Calculated properties

DFT-LDA gives the Sn_Ti defect in TiPd2 in I4/mmm (1 in every 9 substituted) a N(E) within ~0.4 eV of E_F of 0.644 states/eV per atom.